Simulation summary

monoclinic manganese chromium oxide Mn2CrO4 (space group C2/c, monoclinic); HSE06; electronic permittivity 4.67; refractive index 2.16; birefringence 0.158; reflectance below the gap 0.135; electronic polarisability 10.1 Å³ per formula unit